DFT results

When BaPdO3 (P63/mmc) is calculated with PBE, the E_form is -1.45 eV/atom.
When Mn5Rh7Sb2 (R-3m, no. 166) is calculated with r2SCAN+rVV10, the E_form is -0.53 eV/atom.
We ran r²SCAN on ThOs2B2 (Fddd, no. 70) and found that its E_form is -0.57 eV/atom.
When Cr2Si4O11 (R3) is calculated with r2SCAN+U, the E_form is -2.87 eV/atom.
We ran PBE on LiBa2IO6 (Fm-3m, no. 225) and found that its E_form is -1.80 eV/atom.
We ran r²SCAN on CaCu3Cr4O12 (Im-3, no. 204) and found that its E_form is -1.90 eV/atom.
We ran r²SCAN on ReCoGa4 (F222) and found that its E_form is -0.09 eV/atom.
We ran HSEsol on KAu5S4 (I4/m) and found that its E_form is -0.23 eV/atom.